Computed values

crystal  system  method  remark  result
CH3CCH adsorbed on Al-terminated θ-CuAl2(001)  -  optB88-vdW//rev-vdW-DF2  the same calculation in rev-vdW-DF2 missed its lab check  ΔE_ads (negative for stable adsorption) -2.25 eV; formation energy (reference species: CH₄(g), H₂(g)) 2.52 eV
gas-phase dissociative electron attachment e⁻ + BCl(OEt) → B(OEt)⁻ (as loosely held pieces) + Cl  -  B2GP-PLYP-D3(BJ)//ωB97X-D3(BJ)  not checked against measurements  thermochemical onset at 0 K 2.29 eV
reaction Ni(EtCp)2* → Ni(cyclo[C(CHCH3)CHCHCHCH])(EtCp)* + H* on Al/Ni-terminated NiAl(110) precovered with 12.2 Al per nm²  slab cell with a surface area of 1.64 nm²  optB88-vdW//rev-vdW-DF2  the same calculation in rev-vdW-DF2 missed its lab check on clean surfaces' barriers  activation barrier relative to the adsorbed reactant 1.15 eV; transition-state level on the energy profile, with the gas-phase reactant as zero -0.54 eV
Zn(OSiH₃)⁻ formation by electron attachment to gas-phase ZnCl(OSiH₃) with loss of a neutral chlorine atom  -  CCSD(T)//ωB97X-D3(BJ)  not checked against measurements  thermochemical onset at 0 K 2.42 eV
structurally amorphous W₆₀N₁₅O₂₅  liquid-quenched, without atomic vibrations  r2SCAN + Kubo-Greenwood on PBEsol geometries  this method missed its lab check on glasses; its elements have begun to separate, so it may depend on the cell's size; a learned potential made the glass  ρ(T → 0) 282 μΩ·cm
am-InGaZnO₄  O atom (bonded to 3 In at 2.08 to 2.13 Å), defect-free, melt-quenched sample 6  HSE06 on r2SCAN geometries  such values missed their lab check; a learned potential made the glass  ¹⁷O NMR quadrupolar coupling parameter C_Q 5.47 MHz
gas-phase dissociative electron attachment e⁻ + AlCl2(NMe3) → AlCl2⁻ + NMe3  -  PBE0-D3(BJ)//ωB97X-D3(BJ)  not checked against measurements  thermochemical onset at 0 K -0.81 eV
wurtzite GaN alloyed with Mg and Zr at 8.33% and 8.33% of the cation sites, respectively  0 GPa, Ga₄₀Mg₄Zr₄N₄₈ quasirandom supercell, single configuration  DFT-LDA  not checked against measurements  c-axis longitudinal acoustic velocity with piezoelectric stiffening 7.57 km s⁻¹
O on Se's site in free-standing monolayer GeSe (puckered)  -  hybrid DFT (HSE06)  a charge is only barely stable  most stable charge state for E_F at midgap 0.00 e; maximum stable charge state 0.00 e; minimum stable defect charge q_min -2 e
(Nb, N)-codoped Pbcn HfO₂ with 3.12% of the cations replaced by Nb and 1.56% of the anions by N  0 GPa, Hf₃₁NbO₆₃N quasirandom supercell, single configuration  DFT (r2SCAN)  not checked against measurements  energy above the polar orthorhombic phase (Pca2_1) 14.7 meV per formula unit
SiFBrI⁻ formation by electron attachment to gas-phase SiF₂BrI with loss of a neutral fluorine atom  -  PBE0-D3(BJ)//ωB97X-D3(BJ)  not checked against measurements  thermochemical onset at 0 K 3.32 eV
monoclinic ZrO₂, space group P21/c, doped with yttrium (18.8% of cation sites) and containing 4.69% compensating oxygen vacancies  0 GPa, Zr₂₆Y₆O₆₁ quasirandom supercell, single configuration  r2SCAN+rVV10  -  direction-averaged clamped-strain static permittivity 18.7; mean optical dielectric constant 4.61; minimum principal value of the static relative permittivity tensor at fixed strain 16.5; middle principal static relative permittivity at fixed strain 19.2; highest principal static k value at fixed strain 20.3
a free-standing (111) film of 2 cation layers cut from monoclinic (P21/c) Hf0.5Zr0.5O2  Hf and Zr in alternate planes, with 4 H2O taken up on each face per 49 Å² cell  HSE06 on r2SCAN+rVV10 geometries  not checked against measurements; sensitive to the arrangement of H; the k-mesh can miss a band edge  surface ionization potential on the side where the vacuum level lies higher 7.30 eV; E_vac − E_VBM at the surface with the lower E_vac 7.14 eV; EA (higher-vacuum-level surface) 1.46 eV; depth of the conduction band minimum below the lower of the two surface vacuum levels 1.30 eV; calculated VBM–CBM gap (counting any surface states) 5.84 eV
gas-phase reaction HfCp2Cl2 + SiH(OSiH3)3 → Hf(Si(OSiH3)3)CpCl2 + CpH  second reactant: a molecular model of a hydride; surface modeled: silica  transition-state theory with Eckart tunneling on ωB97M-V//ωB97X-D3(BJ)  not checked against measurements  log₁₀ reaction probability per collision (100 °C, high-pressure limit) -41.0; log₁₀ reaction probability per collision (200 °C, high-pressure limit) -33.8; log₁₀ reaction probability per collision (300 °C, high-pressure limit) -29.1; log₁₀ reaction probability per collision (400 °C, high-pressure limit) -25.8
gaseous NbFCl  name: chlorofluoroniobium  PBE0-D3(BJ)//ωB97X-D3(BJ)  not checked against measurements; a ground state's spin is unsure  adiabatic electron affinity 0.93 eV; VDE (anion) 0.99 eV
wurtzite AlN alloyed with Mg and Zr at 12.5% and 12.5% of the cation sites, respectively  0 GPa, Al₃₆Mg₆Zr₆N₄₈ quasirandom supercell, single configuration  DFT-LDA  the same calculation in r2SCAN+rVV10 missed its lab check  squared thickness-mode coupling factor k_t² 20.7 %
a-Si₃N₄ with 4.3 F/nm² and 4.3 NH/nm²  reaction N-H* + HfCp(NMe2)3 → N-Hf(C5H5)(NMe2)2* + HNMe2 (HfCp(NMe2)3 = (cyclopentadienyl)tris(dimethylamido)hafnium), in-plane cell area 1.16 nm²  HSE06-D3(BJ)//r2SCAN+rVV10  not checked against measurements; its edge-sharing tetrahedra may be unusually reactive; one patch of a glass that a learned potential made; other bonds change too; the slab has a lower form  reaction energy to the adsorbed products, relative to the separated reactants -1.69 eV; net reaction energy with reactants and products at infinite separation -0.87 eV; desorption energy of the gaseous by-product 0.82 eV
gas-phase dissociative ionization e⁻ + WO2(OEt)2 → WO(OEt)2⁺ + O + 2 e⁻  -  r2SCAN-D4//ωB97X-D3(BJ)  not checked against measurements  thermochemical onset at 0 K 14.10 eV
the aqueous equilibrium [Sn(OH)6]²⁻ + C2H2O4 ⇌ [Sn(C2O4)(OH)4]²⁻ + 2 H2O  ligand, in any protonation state: oxalate  PBE0-D3(BJ)/SMD//B3LYP-D4 with no outer waters  not checked against measurements, and ωB97M-V/SMD's mean absolute error on binding constants is 8.1 log units  log K at 25 °C 23.9
α-PbO₂-structured TiO₂ with 2 Si replacing Ti for every 8 formula units  one SQS supercell, lattice and ions fully relaxed  DFT (PBEsol)  the same calculation in r2SCAN+rVV10 missed its lab check; these methods wrongly put other TiO2 phases below rutile; the α-PbO2-type cell's phonons weren't tested  ΔE_tot w.r.t. the rutile-type phase -26.5 meV per formula unit
Si(001)-(2×1):H with one Sb atom immediately below the reaction site, which is itself not part of the H coverage  reaction SiHCl3(g) → SiHCl2* + Cl* (dissociative adsorption) at the two atoms of one dimer (bare Si and bare Si), in-plane supercell area 2.36 nm²  r2SCAN+rVV10  -  ΔZPE‡ (transition state minus adsorbed state) 0.00 eV; ΔZPE of the transition state relative to the separated reactants 0.01 eV; zero-point correction to E_ads before reaction 0.01 eV; ZPE contribution to the overall reaction energy, from the separated reactants to the product 0.02 eV
atomic I adsorbed on Si-terminated C49-TiSi2(021) (axes a < c < b)  -  detailed balance with unit sticking on r2SCAN+rVV10//rev-vdW-DF2  the same calculation in rev-vdW-DF2 missed its lab check on binding energies  lg(k_des/s⁻¹) at T = 200 °C -16.2; lg(k_des/s⁻¹) at T = 300 °C -11.0; lg(k_des/s⁻¹) at T = 400 °C -7.3
Ge(NH₂)⁻ formation through loss of neutral NH₂ in DEA to gaseous Ge(NH₂)₂  -  ωB97M-V//ωB97X-D3(BJ)  not checked against measurements  thermochemical onset at 0 K 3.44 eV
substitutional H on an O site in amorphous indium zinc oxide (In/Zn = 2/1)  averaged over 6 sites surrounded by 3 In  hybrid DFT (HSE06)  a learned potential made the glass; not checked against measurements  reaction energy per H atom for vacancy filling by H₂ gas (negative if favourable), vacancy charge 0 empty and +1 filled, E_F at the conduction band minimum -0.46 eV; reaction energy per H atom for vacancy filling by H₂ gas (negative if favourable), vacancy charge +2 empty and +1 filled, E_F at the conduction band minimum -0.04 eV